DFT results

When an In atom (bonded to 5 O; 3.40 Å from the defect) at an O vacancy holding one H (charge +1; as H on metal; the missing O was bonded to 2 In and 1 Ga; nearest metals Ga at 1.8 Å, In at 2.3 Å, In at 2.4 Å, Ga at 3.3 Å and In at 3.4 Å) in InGaZnO4 in a low-density amorphous state at 5.24 g/cm³ is calculated with r²SCAN (remark: such values missed their lab check, which had only other elements; a learned potential made the glass; the sign means little, as η is near 1), the quadrupole coupling C_Q of ¹¹⁵In is -153 MHz and the field-gradient asymmetry η is 0.91. We ran HSE06 ΔSCF on r2SCAN+rVV10 geometries on an F atom (in F5W; bonded to W; F-W 1.86 Å; one of 2 alike) of reacted WF6 (split into F5W (on Hf and O) and F (on Hf)) on bare monoclinic HfO2(-111) (coverage 0.76 per nm²) (remark: not checked against measurements; other products may be lower) and found that its core-level F 1s binding-energy shift (relative to F bonded to W in gaseous WF6) is -3.83 eV. We ran r2SCAN ΔSCF on r2SCAN+rVV10 geometries on an F atom (bonded to Hf; one of 4 alike) of intact adsorbed HfF4 on a-SiO2 with OH coverage of 4.1 nm⁻² (adsorption density 0.69 nm⁻²) (remark: its lab check passed, but had no case like this; one small patch, and a learned potential made the glass; the surface is metastable, as it has a lower form) and found that its core-level F 1s binding energy (from the vacuum level of the adsorbate-free surface, calibrated to one measured line) is 690.57 eV. When the reaction Al-O + HBr → Al-Br + H-O of one molecule with one Al-O bond in a-Al2O3 (one representative bond of length 1.91 Å between the attacked Al (bound to 5 O) and the departing O (bound to 4 Al, at 91°, 92° and 156° to the bond)) is calculated with PBE0-D3(BJ) on r2SCAN+rVV10 geometries (remark: a learned potential made the glass), the calculated gap of the cell at Γ (before the molecule comes) is 6.40 eV.